Computed values

When the mean spectrum of 8 random O atoms in amorphous In-Ga oxide (In:Ga = 3:1) (defect-free, quenched sample 5, 1 eV broadening, energy scale calibrated to ZnO's measured peak) is calculated with r2SCAN with a full core hole (remark: such values missed their lab check; a learned potential made the glass), the onset of the O K-edge absorption (where the cross-section reaches 0.25 Mb) is 531.78 eV, the centroid of the O K-edge absorption (over 528 to 548 eV) is 538.35 eV, the peak energy of the O K-edge absorption (1st of 2 peaks) is 533.8 eV and the peak energy of the O K-edge absorption (2nd of 2 peaks) is 536.8 eV.

When an O atom (neighbours Ga at 1.90 Å (which has 4 O), Zn at 1.93 Å (3 O), Zn at 2.14 Å (4 O), In at 2.19 Å (5 O)) in amorphous InGaZnO4 (defect-free, quenched sample 1, 1 eV broadening, energy scale calibrated to ZnO's measured peak) is calculated with LAK with a full core hole on r2SCAN geometries (remark: such values missed their lab check; a learned potential made the glass), the onset of the O K-edge absorption (where the cross-section reaches 0.25 Mb) is 532.45 eV, the centroid of the O K-edge absorption (over 528 to 548 eV) is 538.59 eV, the peak energy of the O K-edge absorption (1st of 3 peaks) is 534.4 eV, the peak energy of the O K-edge absorption (2nd of 3 peaks) is 541.2 eV and the peak energy of the O K-edge absorption (3rd of 3 peaks) is 544.3 eV.

When an O atom (neighbours Ga at 1.88 Å (which has 4 O), In at 2.08 Å (5 O), Zn at 2.16 Å (4 O), In at 2.28 Å (6 O); 2.06 Å from the defect) at an O vacancy (charge +2; the missing O was bonded to 1 In, 1 Ga and 1 Zn; nearest metals Zn at 1.8 Å, Ga at 2.0 Å, In at 2.6 Å, In at 3.3 Å and In at 3.4 Å) in amorphous 3:1:2 indium-gallium-zinc oxide (broadening width 1 eV, energies corrected to reproduce the experimental peak in ZnO) is calculated with r2SCAN with a full core hole (remark: such values missed their lab check; a learned potential made the glass; the structure isn't a minimum in HSE06), the onset of the O K-edge absorption (where the cross-section reaches 0.25 Mb) is 532.01 eV, the centroid of the O K-edge absorption (over 528 to 548 eV) is 538.56 eV, the peak energy of the O K-edge absorption (1st of 3 peaks) is 533.8 eV, the peak energy of the O K-edge absorption (2nd of 3 peaks) is 537.1 eV and the peak energy of the O K-edge absorption (3rd of 3 peaks) is 539.5 eV.

When an O atom (neighbours Zn at 2.02 Å (which has 5 O), In at 2.17 Å (5 O), In at 2.18 Å (5 O), Zn at 2.29 Å (4 O); 2.66 Å from the defect) at an O vacancy (charge 0; the missing O was bonded to 2 In and 2 Zn; nearest metals In at 1.7 Å, In at 2.0 Å, Zn at 2.1 Å, Zn at 2.5 Å and In at 3.6 Å) in a-In-Zn-O (cation ratio In:Zn = 1:1) (broadening width 1 eV, energies corrected to reproduce the experimental peak in ZnO) is calculated with LAK with a full core hole on r2SCAN geometries (remark: such values missed their lab check; a learned potential made the glass), the onset of the O K-edge absorption (where the cross-section reaches 0.25 Mb) is 531.15 eV, the centroid of the O K-edge absorption (over 528 to 548 eV) is 538.08 eV, the peak energy of the O K-edge absorption (1st of 2 peaks) is 532.5 eV and the peak energy of the O K-edge absorption (2nd of 2 peaks) is 537.3 eV.

When an O atom (of a hydroxyl; neighbours Zn at 2.06 Å (which has 4 O), Zn at 2.07 Å (4 O), Zn at 2.12 Å (4 O); H at 0.972 Å; 0.97 Å from the defect) at interstitial H (charge +1; as a hydroxyl; nearest metals Zn at 2.3 Å, Zn at 2.4 Å, Zn at 2.5 Å, Zn at 2.8 Å and In at 3.3 Å) in a-In-Zn-O (cation ratio In:Zn = 1:3) (broadening width 1 eV, energies corrected to reproduce the experimental peak in ZnO) is calculated with LAK with a full core hole on r2SCAN geometries (remark: such values missed their lab check; a learned potential made the glass; includes a lasting rearrangement of the glass), the onset of the O K-edge absorption (where the cross-section reaches 0.25 Mb) is 533.35 eV, the centroid of the O K-edge absorption (over 528 to 548 eV) is 539.19 eV, the peak energy of the O K-edge absorption (1st of 3 peaks) is 535.5 eV, the peak energy of the O K-edge absorption (2nd of 3 peaks) is 538.9 eV and the peak energy of the O K-edge absorption (3rd of 3 peaks) is 545.0 eV.

When an O atom (neighbours Zn at 1.91 Å (which has 4 O), Zn at 1.92 Å (4 O), Zn at 2.10 Å (5 O), In at 2.18 Å (6 O)) in a-In-Zn-O (cation ratio In:Zn = 1:5) (pristine, quenched model 4, 1 eV broadening, energies calibrated against the measured ZnO peak) is calculated with LAK with a full core hole on r2SCAN geometries (remark: such values missed their lab check; a learned potential made the glass), the onset of the O K-edge absorption (where the cross-section reaches 0.25 Mb) is 531.99 eV, the centroid of the O K-edge absorption (over 528 to 548 eV) is 538.51 eV, the peak energy of the O K-edge absorption (1st of 3 peaks) is 534.5 eV, the peak energy of the O K-edge absorption (2nd of 3 peaks) is 539.8 eV and the peak energy of the O K-edge absorption (3rd of 3 peaks) is 542.4 eV.

We ran LAK with a full core hole on r2SCAN geometries on an O atom (neighbours In at 2.10 Å (which has 5 O), In at 2.12 Å (5 O), In at 2.30 Å (6 O), In at 2.31 Å (5 O); 2.43 Å from the defect) at an O vacancy (charge 0; the missing O was bonded to 4 In; nearest metals In at 1.9 Å, In at 2.3 Å, In at 2.5 Å, In at 2.7 Å and Zn at 3.1 Å) in a-In-Zn-O (cation ratio In:Zn = 5:1) (broadening width 1 eV, energies corrected to reproduce the experimental peak in ZnO) (remark: such values missed their lab check; a learned potential made the glass; it may ionize in a larger cell) and found that its onset of the O K-edge absorption (where the cross-section reaches 0.25 Mb) is 531.30 eV, its centroid of the O K-edge absorption (over 528 to 548 eV) is 538.12 eV, its peak energy of the O K-edge absorption (1st of 3 peaks) is 533.0 eV, its peak energy of the O K-edge absorption (2nd of 3 peaks) is 535.5 eV and its peak energy of the O K-edge absorption (3rd of 3 peaks) is 539.7 eV.

When the mean spectrum of 8 random O atoms in amorphous 4:2:3 indium-gallium-zinc oxide (pristine, quenched model 5, 1 eV broadening, energies calibrated against the measured ZnO peak) is calculated with LAK with a full core hole on r2SCAN geometries (remark: such values missed their lab check; a learned potential made the glass), the onset of the O K-edge absorption (where the cross-section reaches 0.25 Mb) is 531.96 eV, the centroid of the O K-edge absorption (over 528 to 548 eV) is 538.46 eV, the peak energy of the O K-edge absorption (1st of 3 peaks) is 534.3 eV, the peak energy of the O K-edge absorption (2nd of 3 peaks) is 535.9 eV and the peak energy of the O K-edge absorption (3rd of 3 peaks) is 538.7 eV.

We ran LAK with a full core hole on r2SCAN geometries on an O atom (neighbours Ga at 1.91 Å (which has 4 O), Ga at 1.91 Å (5 O), In at 2.12 Å (6 O), In at 2.58 Å (6 O)) in a-In-Ga-O (cation ratio In:Ga = 1:2) (pristine, quenched model 4, 1 eV broadening, energies calibrated against the measured ZnO peak) (remark: such values missed their lab check; a learned potential made the glass) and found that its onset of the O K-edge absorption (where the cross-section reaches 0.25 Mb) is 532.54 eV, its centroid of the O K-edge absorption (over 528 to 548 eV) is 538.58 eV, its peak energy of the O K-edge absorption (1st of 3 peaks) is 534.5 eV, its peak energy of the O K-edge absorption (2nd of 3 peaks) is 537.2 eV and its peak energy of the O K-edge absorption (3rd of 3 peaks) is 539.5 eV.

When the O atom (of those within 4 Å) whose 1s level changes most at an O vacancy (charge +2) in a-Ga-Zn-O (cation ratio Ga:Zn = 2:1) is calculated with r2SCAN with half a core hole (remark: such values missed their lab check; a learned potential made the glass; some sites include a lasting rearrangement of the glass), the onset of the O K-edge absorption (where the cross-section reaches 0.25 Mb, with 1 eV broadening, calibrated to ZnO's measured peak, mean over the 9 sites where it's bonded to 3 Ga) is 532.78 eV, the onset of the O K-edge absorption (where the cross-section reaches 0.25 Mb, with 1 eV broadening, calibrated to ZnO's measured peak, mean over the 3 sites where it's bonded to 3 Ga and 1 Zn) is 532.82 eV, the onset of the O K-edge absorption (where the cross-section reaches 0.25 Mb, with 1 eV broadening, calibrated to ZnO's measured peak, mean over the 3 sites where it's bonded to 1 Ga and 3 Zn) is 532.26 eV, the centroid of the O K-edge absorption (over 528 to 548 eV, with 1 eV broadening, calibrated to ZnO's measured peak, mean over 34 sites) is 539.10 eV, the centroid of the O K-edge absorption (over 528 to 548 eV, with 1 eV broadening, calibrated to ZnO's measured peak, lowest of 34 sites) is 538.62 eV and the centroid of the O K-edge absorption (over 528 to 548 eV, with 1 eV broadening, calibrated to ZnO's measured peak, highest of 34 sites) is 539.59 eV.

When an O atom (neighbours In at 2.03 Å (which has 6 O), In at 2.07 Å (6 O), In at 2.13 Å (6 O)) in a-In-Zn-O (cation ratio In:Zn = 2:1) (pristine, quenched model 1, 1 eV broadening, energies calibrated against the measured ZnO peak) is calculated with r2SCAN with half a core hole (remark: such values missed their lab check; a learned potential made the glass), the onset of the O K-edge absorption (where the cross-section reaches 0.25 Mb) is 531.04 eV, the centroid of the O K-edge absorption (over 528 to 548 eV) is 538.78 eV, the peak energy of the O K-edge absorption (1st of 4 peaks) is 533.4 eV, the peak energy of the O K-edge absorption (2nd of 4 peaks) is 536.7 eV, the peak energy of the O K-edge absorption (3rd of 4 peaks) is 538.5 eV and the peak energy of the O K-edge absorption (4th of 4 peaks) is 541.5 eV.

When an O atom (neighbours Ga at 1.81 Å (which has 4 O), Zn at 1.88 Å (4 O), Zn at 1.96 Å (4 O)) in a-Ga-Zn-O (cation ratio Ga:Zn = 1:1) (pristine, quenched model 5, 1 eV broadening, energies calibrated against the measured ZnO peak) is calculated with LAK with a full core hole on r2SCAN geometries (remark: such values missed their lab check; a learned potential made the glass), the onset of the O K-edge absorption (where the cross-section reaches 0.25 Mb) is 532.31 eV, the centroid of the O K-edge absorption (over 528 to 548 eV) is 538.64 eV and the peak energy of the O K-edge absorption (the only peak) is 536.8 eV.